Calculated properties

Compound	Symmetry	Case	Functional	Remark	Result
α-GeSe	#62	copper dopant on a germanium site, chemical potentials referenced to the elemental phases	HSE06	not checked against measurements	energy of defect formation with the Fermi level at the gap centre -0.06 eV
TaN	#187	I bound to the Ta vacancy	RPBE on rescaled r2SCAN geometries	not checked against measurements; the small cell strains the interstitial, raising its energy	log10 of the vacancy-to-host-atom ratio at which half of the iodine is trapped at 100 °C -132.5; log10 of the vacancy-to-host-atom ratio at which half of the iodine is trapped at 400 °C -73.5; log10 of the vacancy-to-host-atom ratio at which half of the iodine is trapped at 800 °C -46.2
the first transition state in the aqueous oxidation of the Si-Si bond of SiF3-SiF3 (a cluster model of silicon) by peracetic acid	-	3 further explicit waters, etchant at 1 mol/L, multistep oxidation; at this point: Si-O forms	B3LYP-D4/C-PCM	-	distance between the central Si and the leaving Si 2.302 Å; modulus of the imaginary frequency ω$_i$ 124 cm-1
the aqueous cleavage of the In-O bond of In(OH)F(H2O)-OIn(OH)2(H2O) (a cluster model of In2O3) by H2O2 (keeping its O-O bond)	-	3 further explicit waters, etchant at 1 mol/L, a path on which the metal first binds the new group	ωB97M-V/SMD//B3LYP-D4	this method missed its lab check; includes the metal's uptake of water; the metal may hold too few waters; forms with a further bridge, which can be much lower, were left out	reactant complex (RC) electronic energy relative to infinitely separated reactants -132.4 kJ/mol; electronic energy of the first transition state (In-O bond formation) relative to the separated reactants -110.7 kJ/mol; relative electronic energy of the intermediate with the bond uncleaved and a new ligand other than water at the metal center (separated reactants = 0) -127.1 kJ/mol; ΔE(TS2, In–O cleavage) relative to separated reactants -84.3 kJ/mol; E$_{el}$(product complex) − E$_{el}$(separated reactants) -101.4 kJ/mol
H$_2$O adsorbed on Ru(10-15) precovered with 0.6 cymene per nm²	-	1.69 nm² cell, cymene: p-cymene	RPBE//rev-vdW-DF2	the same calculation in rev-vdW-DF2 missed its lab check on clean surfaces; the search may have missed a lower arrangement of the layer	energy of adsorption (negative = exothermic) -0.40 eV
SiO$_2$/GaN (polar faces)	-	Si atom (bonded to 3 O at 1.60 to 1.66 Å and 1 N at 1.78 Å; 2.4 Å from the defect's centre; 1.1 Å into the amorphous SiO2 from the interface at the N face (000-1) of GaN) at an O vacancy (charge +2; 1.3 Å into the amorphous SiO2 from the interface at the N face (000-1) of GaN) in a stack	r2SCAN ΔSCF on HSE06 geometries	atoms' shifts narrowly missed their lab check; one small model of the interface; includes a wider rearrangement of the stack; the frozen core made Si's shifts 12% too large in test molecules	Si 2p XPS peak shift toward higher binding energy from the average position inside the amorphous SiO$_2$ before the defect is introduced 0.94 eV
*CH$_3$N(CH$_3$)CHCH → *N(CH$_3$)$_2$ + *C$_2$H$_2$ on the Al-terminated (100) facet of NiAl	-	-	r2SCAN+rVV10//rev-vdW-DF2	not checked against measurements	ΔE$_{rxn}$ (species adsorbed separately) -0.40 eV
interstitial-type H defect near the interface of an orthorhombic HfO$_2$(100) layer on non-crystalline SiO$_2$	-	on the a-SiO$_2$ side, 0.9 Å from interface 1, bonds: 1 O at charge +1, 1 Si at charge -1	HSE06	one site in one model; a metastable level; the H stays a proton, with its electrons on the stack's own atoms; this method missed its lab check	defect charge transition energy (+1/0) above the valence band edge of orthorhombic HfO$_2$ 5.77 eV; E$_{CBM}$(orthorhombic HfO$_2$) − ε(+1/0) 0.26 eV; +1/0 CTL referenced to the VBM of amorphous SiO$_2$ 6.32 eV; (+1/0) charge transition level below the CBM of amorphous SiO$_2$ 1.15 eV; defect charge transition energy (0/-1) above the valence band edge of orthorhombic HfO$_2$ 2.25 eV; E$_{CBM}$(orthorhombic HfO$_2$) − ε(0/-1) 3.78 eV